Formula & Case & Theory & Remark & Solute segregation energy, referenced to a substitutional site in bulk RuAl (negative values favour segregation) [eV] \\
\hline
Σ3 (112)[1-10] symmetric tilt CSL boundary in CsCl-type RuAl with Ru substituted by Sn & substituting for Ru 1.3 Å from the boundary plane, one solute atom per 0.87 nm² & DFT (r2SCAN) & not checked against measurements; the host has moments that may be an artifact & -0.60 \\